1. Ni2ZnAl2 [P4/mbm], neutral Ni_Zn, 30-atom supercell: SG4 average DOS within approximately ±0.4 eV of the Fermi level 0.329 states/eV per atom
2. HfBC [P-6m2]: PBEsol average DOS within approximately ±0.4 eV of the Fermi level 0.316 states/eV per atom